Simulation summary

crystal & symmetry & theory & enthalpy of formation [eV atom⁻¹] \\
\hline
Cu3Co9O16 & R3m, No. 160 & r2SCAN+U & -1.15 \\
K3CaCd2F9 & P-3m1, No. 164 & DFT (r2SCAN) & -3.02 \\
KIn4I5 & I4/m, No. 87 & r2SCAN+rVV10 & -0.70 \\
Li9Al4 & C2/m, No. 12 & DFT (r2SCAN) & -0.16 \\
WNiPt3 & C2/c & DFT (r2SCAN) & -0.23 \\
MoNi12In3 & P4/mmm & DFT (r2SCAN) & -0.05 \\
Mn2Sn & Pnma, No. 62 & DFT (r2SCAN) & -0.01 \\
Tl4PaU3O12 & Im-3m, No. 229 & r2SCAN+U & -2.82 \\
HfTi2Ni2Pd2As4 & Pm, No. 6 & DFT (r2SCAN) & -0.78 \\
C8H14O4 & P1 & r2SCAN+rVV10 & -0.46 \\
PrCoGa & Pnma, No. 62 & DFT (r2SCAN) & -0.37 \\
Rb2YbNb2O7 & I4/mmm & DFT (r2SCAN) & -2.83 \\
Y3CuZn2 & P4/mmm, No. 123 & DFT (r2SCAN) & -0.33 \\
Fe3CoRh12 & P4/mmm, No. 123 & DFT (r2SCAN) & -0.07 \\
FeRh5 & Cmmm, No. 65 & DFT (r2SCAN) & -0.06 \\
KTlCdGeTe4 & I222, No. 23 & r2SCAN+rVV10 & -0.53 \\